{"formula": "Sn at the Σ7 (321)[-111] symmetric tilt grain boundary in fcc Ir", "case": "1.21 solute atoms per nm²", "xc": "GGA-PBEsol", "remark": "the same calculation in r2SCAN missed its lab check", "ΔE_seg of the lowest-energy segregation site vs. the most stable bulk Ir site (negative = favourable) [eV]": -0.87}
{"formula": "SiO2(101) (α-cristobalite, single SiOH: 4.9 nm⁻²)", "case": "surface O atom (bonded to H and Si, and to Ru of the adsorbate; 0.1 Å above the adsorbate-free surface's top heavy atom) beside the adsorbed product of the step O-Ru(EtCp)* + H2O + H2O → O-Ru(OH)* + EtCpH + H2O (earlier: Ru(EtCp)(dmpd) binds at O-H and loses dmpd as Hdmpd; dmpd = 2,4-dimethylpentadienyl), coverage 0.61 per nm²", "xc": "HSE06 ΔSCF on r2SCAN+rVV10 geometries", "remark": "its lab check passed, but had no case like this; the product may have lower forms", "O 1s binding energy (referenced to the vacuum level of the adsorbate-free surface, calibrated to one measured line) [eV]": 539.24, "EB(O 1s) − EB(substrate O 1s) [eV]": 1.29}
{"formula": "4H-SiC", "sg": "P63mc", "case": "Ag on Si's site, 4H polytype, charge -1, spin 1, on the hexagonal site of Si, about C3v symmetry, nucleus: Ag with 4 C at 2.13 to 2.15 Å, part of the defect, 2.14 Å from the atom with the most spin", "xc": "DD-PBE0 on HSE06 geometries", "remark": "transition-metal guests' couplings missed their lab check; the orbital term is left out, and may be large", "b(¹⁰⁷Ag) (A∥ = a + 2b) [MHz]": 10.7}
{"formula": "β-trisilicon tetranitride", "case": "substitutional P on the Si site complexed with substitutional Ti on the Si site, charge 0, spin 1/2, about C1 symmetry, nucleus: Si with 4 N at 1.68 to 1.76 Å, 2.99 Å from the atom with the most spin", "xc": "PBEsol on HSE06 geometries", "remark": "the isotropic part lacks core polarization", "isotropic hyperfine interaction with the ²⁹Si nucleus [MHz]": -15.8, "anisotropic part b of the silicon-29 hyperfine interaction (where A∥ = a + 2b) [MHz]": 0.75}
{"formula": "divanadium nitride (V2N)", "sg": "P-31m, #162", "case": "substitutional Li on the vanadium site", "xc": "RPBE on r2SCAN geometries", "remark": "not checked against measurements", "defect formation energy of dissolved Li, chemical potentials fixed by bulk Li and bulk V [eV]": 1.11}
{"formula": "an extra Ti atom in amorphous Al2O3", "case": "charge +2, Fermi level at mid-gap, mean over cells' lowest sites", "xc": "DD-PBE0 on r2SCAN geometries", "remark": "not checked against measurements; a learned potential made the glass", "E_sol vs. isolated Ti atom [eV]": -6.26}
{"formula": "substitutional Ni on Si sites at the (131) twin boundary in C54 TiSi2", "case": "2.74 solute atoms per nm², with a the shortest axis and c the longest", "xc": "LAK + Landauer transport", "remark": "the same calculation in r2SCAN missed its lab check on pure metals' clean boundaries; may not be converged", "solute-induced increase in specific grain boundary resistance [fΩ m²]": 0.030, "RA product [fΩ m²]": 1.94, "⟨R⟩, average electron reflection probability [%]": 54.9, "Landauer G/A [×10¹⁵ S/m²]": 0.2835}
{"formula": "gaseous ZnMe(CH2Ph)", "case": "name: (benzyl)(methyl)zinc", "xc": "G0W0@ωB97X-D3(BJ)//ωB97X-D3(BJ)", "remark": "not checked against measurements", "binding energy of occupied level 2, counted from the highest, with levels of like energy grouped [eV]": 9.0, "binding energy of occupied level 3, counted from the highest, with levels of like energy grouped [eV]": 10.0, "binding energy of occupied level 4, counted from the highest, with levels of like energy grouped [eV]": 11.4, "binding energy of occupied level 5, counted from the highest, with levels of like energy grouped [eV]": 11.9, "binding energy of occupied level 6, counted from the highest, with levels of like energy grouped [eV]": 12.8, "binding energy of occupied level 7, counted from the highest, with levels of like energy grouped [eV]": 13.1}
{"formula": "In4AsP3", "sg": "P-43m, #215", "case": "interstitial Ni, an ordered alloy", "xc": "HSE", "nearest-neighbour Ni–P distance, charge state +1 [angstrom]": 2.33, "nearest-neighbour Ni–P distance, charge state 0 [angstrom]": 2.30}
{"formula": "lead zirconate titanate 50/50 (Pb2ZrTiO6)", "sg": "R3m, #160", "case": "substitutional Rh on the Pb site, on the 3a site with 9 O neighbours at a mean 2.77 Å, with the pure elements as reservoirs", "xc": "HSE", "remark": "a hybrid suits this metal reservoir poorly; not checked against measurements", "formation energy ΔEf with the Fermi level at the center of the bandgap [eV]": 1.76, "most stable charge state with the Fermi level at midgap [e]": -1, "defect formation energy at the valence band maximum (q = +4) [eV]": -0.67, "defect formation energy at the valence band maximum (q = +3) [eV]": -0.33, "defect formation energy at the valence band maximum (q = +2) [eV]": 0.09, "defect formation energy at the valence band maximum (q = +1) [eV]": 0.55}
{"formula": "bond scission RuCl2(CO)3* → RuCl(CO)3* + Cl* on Ru/Si-terminated CsCl-structure RuSi(110) bearing 3.1 coadsorbed N(CH3)2 per nm²", "case": "0.97 nm² cell", "xc": "rev-vdW-DF2", "remark": "the barrier may be too high, as the path starts above the reactants' lowest state; the surface itself rearranges", "Ru-Cl bond length in the transition state (breaking bond) [angstrom]": 3.03, "transition-state imaginary-mode wavenumber with immobile slab atoms, sign dropped [cm-1]": 63, "net atomic Bader charges summed over the adsorbate in the transition state [e]": -1.51, "zero-point vibrational energy correction to the forward reaction barrier [eV]": -0.01}
{"formula": "gaseous CuCp2", "case": "name: bis(cyclopentadienyl)copper", "xc": "G0W0@ωB97X-D3(BJ)//ωB97X-D3(BJ)", "remark": "not checked against measurements", "binding energy of occupied level 7, counted from the highest, with levels of like energy grouped [eV]": 10.7, "binding energy of occupied level 8, counted from the highest, with levels of like energy grouped [eV]": 11.0, "binding energy of occupied level 9, counted from the highest, with levels of like energy grouped [eV]": 11.2, "binding energy of occupied level 10, counted from the highest, with levels of like energy grouped [eV]": 12.0, "binding energy of occupied level 11, counted from the highest, with levels of like energy grouped [eV]": 12.6, "binding energy of occupied level 12, counted from the highest, with levels of like energy grouped [eV]": 12.8}
{"formula": "the gas-phase silylation IrCl3 + SiHCl3 → Ir(SiCl3)Cl2 + HCl", "xc": "ωB97X-D3(BJ)", "d(Ir-Cl) for the reacting bond of reactant 1 [angstrom]": 2.18, "Mayer bond order of the reacting Ir-Cl bond in the first reactant": 1.14, "Hirshfeld partial charge on the Ir atom of the first reactant [e]": 0.28, "H–Si interatomic distance for the bond undergoing reaction in the second reactant [angstrom]": 1.47, "Mayer's bond order for the reacting hydrogen-silicon bond in the second-listed reactant": 0.94}
{"formula": "amorphous In-Ga-Zn oxide (In:Ga:Zn = 1:3:6)", "case": "Ga atom (with a share of the trapped electrons; neighbours O at 1.88, 1.92 and 1.93 Å; nearest metal Zn at 2.51 Å; 1.66 Å from the defect) at an O vacancy holding one H (charge -1; as H on metal; the missing O was bonded to 1 In, 1 Ga and 2 Zn; nearest metals Zn at 1.5 Å, Ga at 1.7 Å, Zn at 2.0 Å, In at 2.6 Å and Ga at 3.5 Å)", "xc": "r2SCAN ΔSCF", "remark": "not checked against measurements; a learned potential made the glass; metals trap two of the electrons, and in HSE06 such forms are almost never as stable as charge +1; without the cell's charged background, about 0.2 eV higher per unit of positive charge", "Ga 2p core-level binding energy shift relative to the Ga average in the defect-free film [eV]": -0.45}
{"formula": "Si0.5Ge0.5(100), with OH on each dimer's Si and H on its Ge, on alternate sides of the row", "case": "Al atom (in C5H13AlO; bonded to 2 C and O, and to O of the surface) of reacted AlMe2(OiPr) (turned into C5H14AlO2 (with OH from the slab, on Si)), coverage 0.82 per nm²", "xc": "r2SCAN+rVV10", "remark": "one random arrangement of the alloy; other products may be lower", "shortest Al-C bond distance [angstrom]": 1.96, "max. Al-C bond distance [angstrom]": 1.98, "aluminum–oxygen bond length [angstrom]": 1.98, "d(Al–O_surf) [angstrom]": 1.77, "height above the topmost non-hydrogen atom of the adsorbate-free surface [angstrom]": 1.6}
{"formula": "free-standing SLG", "case": "one impact of a neutral 15 eV Ar atom, incident along the normal, aimed at a point 0.1 Å from the middle of the widest gap between the top atoms, on a line that passes 1.32 Å from C at the top and 1.36 Å from C at the top, slab at 0 K, depths below the host's highest atom, negative above it", "xc": "r2SCAN molecular dynamics", "remark": "one trajectory, not a mean", "PE gain (t = 1.3 fs) [eV]": -0.02, "PE gain (t = 9 fs) [eV]": 0.41, "PE gain (t = 16.9 fs) [eV]": 3.35, "PE gain (t = 27.4 fs) [eV]": 9.72, "PE gain (t = 32.5 fs) [eV]": 8.98, "PE gain (t = 63.7 fs) [eV]": 6.88}